Computed values

the short-circuited Pt/o-Hf<sub>0.5</sub>Zr<sub>0.5</sub>O<sub>2</sub>/Pt heterostructure (polar Pca2_1 phase, all layers (111)-oriented) (6 cation planes thick, ordered alloy, fcc Pt strained to fit the film, abrupt single-domain model, polarization counted from cubic fluorite, with 1 O removed for each outermost cation at its top interface, polarized toward the top interface) was studied in TASK on r2SCAN+rVV10 geometries (remark: the same calculation in HSE06 missed its lab check; an electrode reconstructed; the film became polar in the plane at an interface), where its electron Schottky barrier height with polarization pointing away from the interface equals 2.61 eV, its electron Schottky barrier height with polarization pointing toward the interface equals 1.44 eV, its hole barrier height for polarization directed away from the interface equals 2.67 eV and its depth of the valence-band maximum below the electrode Fermi level (P toward the interface) equals 3.84 eV. a shorted capacitor of polar (Pca21) ZrO2 (001) between NiO2-ended LaNiO3(001) electrodes (8 cation planes thick, cubic perovskite LaNiO3 strained to fit the film, abrupt single-domain model, polarization counted from cubic fluorite) was studied in LDA on r2SCAN+rVV10 geometries (remark: the same calculation in HSE06 missed its lab check; the electrode is strained by up to 5.7%; an electrode reconstructed; sensitive to spin; carriers spilled into the film in r2SCAN+rVV10, so barriers and fields reflect a pinned band edge, not the interface), where its electron Schottky barrier height with polarization pointing away from the interface equals 3.68 eV, its electron Schottky barrier height with polarization pointing toward the interface equals 3.72 eV, its hole barrier height for polarization directed away from the interface equals 0.14 eV and its depth of the valence-band maximum below the electrode Fermi level (P toward the interface) equals 0.10 eV. Within LDA on r2SCAN+rVV10 geometries, (001)-oriented polar orthorhombic Hf<sub>0.5</sub>Zr<sub>0.5</sub>O<sub>2</sub> (space group Pca2_1) between short-circuited (110)-oriented tungsten electrodes (8 cation planes thick, ordered alloy, bcc W strained to fit the film, abrupt single-domain model, polarization counted from cubic fluorite, with Zr in place of all the outermost cations at its top interface, polarized away from the top interface) (remark: the same calculation in HSE06 missed its lab check) is found to have an electron Schottky barrier height with polarization pointing away from the interface of 1.30 eV, an electron Schottky barrier height with polarization pointing toward the interface of 1.70 eV, a hole barrier height for polarization directed away from the interface of 2.70 eV and a depth of the valence-band maximum below the electrode Fermi level (P toward the interface) of 2.30 eV. a shorted capacitor of polar (Pca21) HfO2 (001) between Mo(110) electrodes (8 cation planes thick, bcc Mo strained to fit the film, abrupt single-domain model, polarization counted from cubic fluorite, with 1/2 H added for each outermost cation at its top interface, polarized away from the top interface) was studied in r2SCAN+rVV10 (remark: the same calculation in HSE06 missed its lab check), where its electron Schottky barrier height with polarization pointing away from the interface equals 1.82 eV, its electron Schottky barrier height with polarization pointing toward the interface equals 2.37 eV, its hole barrier height for polarization directed away from the interface equals 3.17 eV and its depth of the valence-band maximum below the electrode Fermi level (P toward the interface) equals 2.61 eV. Within RPBE on r2SCAN+rVV10 geometries, (111)-oriented polar orthorhombic Hf<sub>0.5</sub>Zr<sub>0.5</sub>O<sub>2</sub> (space group Pca2_1) between short-circuited (0001)-oriented rhenium electrodes (6 cation layers, ordered alloy, hcp Re strained to match the film, abrupt interfaces, single domain, polarization referenced to cubic fluorite) (remark: the same calculation in HSE06 missed its lab check) is found to have an electron Schottky barrier height with polarization pointing away from the interface of 1.47 eV, an electron Schottky barrier height with polarization pointing toward the interface of 1.61 eV, a hole barrier height for polarization directed away from the interface of 2.67 eV and a depth of the valence-band maximum below the electrode Fermi level (P toward the interface) of 2.52 eV. a shorted capacitor of polar (Pca21) Hf0.5Zr0.5O2 (001) between Si-ended CoSi2(001) electrodes (8 cation planes thick, ordered alloy, fluorite-type CoSi2 strained to fit the film, abrupt single-domain model, polarization counted from cubic fluorite, with 1/2 O added and 1/2 H added for each outermost cation at its top interface, polarized away from the top interface) was studied in PBEsol on r2SCAN+rVV10 geometries (remark: the same calculation in HSE06 missed its lab check; the electrode is strained by up to 5.1%; an electrode reconstructed), where its electron Schottky barrier height with polarization pointing away from the interface equals 2.05 eV, its electron Schottky barrier height with polarization pointing toward the interface equals 1.37 eV, its hole barrier height for polarization directed away from the interface equals 1.96 eV and its depth of the valence-band maximum below the electrode Fermi level (P toward the interface) equals 2.65 eV. Within LDA on r2SCAN+rVV10 geometries, a shorted capacitor of polar (Pca21) Hf0.5Zr0.5O2 (001) between Ti-ended TiN(111) electrodes (8 cation planes thick, ordered alloy, rock-salt TiN strained to fit the film, abrupt single-domain model, polarization counted from cubic fluorite, with Ta in place of the metal of the electrode's first plane at its top interface, polarized away from the top interface) (remark: the same calculation in HSE06 missed its lab check; the film became distorted at an interface) is found to have an electron Schottky barrier height with polarization pointing away from the interface of 0.79 eV, an electron Schottky barrier height with polarization pointing toward the interface of 0.30 eV, a hole barrier height for polarization directed away from the interface of 3.17 eV and a depth of the valence-band maximum below the electrode Fermi level (P toward the interface) of 3.66 eV. Within r2SCAN+rVV10, a tetragonal P4mm PbTiO<sub>3</sub>(001) slab between two Ni-terminated NiAl(001) contacts held at the same potential (16 cation planes thick, ending in TiO<sub>2</sub> below and PbO above, CsCl-type NiAl strained to fit the film, abrupt single-domain model, polarized away from the top interface) (remark: the same calculation in HSE06 missed its lab check; carriers spilled into the film in r2SCAN+rVV10, so barriers and fields reflect a pinned band edge, not the interface) is found to have an electron Schottky barrier height with polarization pointing away from the interface of 0.90 eV, an electron Schottky barrier height with polarization pointing toward the interface of -0.45 eV, a hole barrier height for polarization directed away from the interface of 1.06 eV and a depth of the valence-band maximum below the electrode Fermi level (P toward the interface) of 2.41 eV. a shorted capacitor with a tetragonal PbTiO<sub>3</sub> (001) ferroelectric layer (P4mm) on SrRuO<sub>3</sub>(001) with SrO termination and under Pt(001) (17 cation planes, TiO<sub>2</sub>-terminated, cubic perovskite SrRuO<sub>3</sub> and fcc Pt electrodes strained to the film, abrupt single-domain model, P down after spontaneous switching from P up) was studied in PBEsol on r2SCAN+rVV10 geometries (remark: the same calculation in HSE06 missed its lab check; carriers spilled into the film in r2SCAN+rVV10, so barriers and fields reflect a pinned band edge, not the interface), where its electron Schottky barrier height with polarization pointing away from the interface equals 0.58 eV, its electron Schottky barrier height with polarization pointing toward the interface equals -0.31 eV, its hole barrier height for polarization directed away from the interface equals 1.06 eV and its depth of the valence-band maximum below the electrode Fermi level (P toward the interface) equals 1.95 eV. (001)-oriented polar orthorhombic Hf<sub>0.5</sub>Zr<sub>0.5</sub>O<sub>2</sub> (space group Pca2_1) between short-circuited (110)-oriented molybdenum electrodes (8 cation planes thick, ordered alloy, bcc Mo strained to fit the film, single domain, polarization counted from cubic fluorite, with In in place of all the outermost cations and 1/2 O removed for each outermost cation at its top interface, polarized away from the top interface) was studied in PBEsol with a finer k-mesh on r2SCAN+rVV10 geometries (remark: the same calculation in HSE06 missed its lab check; an interface reacted), where its electron Schottky barrier height with polarization pointing away from the interface equals 2.93 eV, its electron Schottky barrier height with polarization pointing toward the interface equals 1.17 eV, its hole barrier height for polarization directed away from the interface equals 0.99 eV and its depth of the valence-band maximum below the electrode Fermi level (P toward the interface) equals 2.75 eV.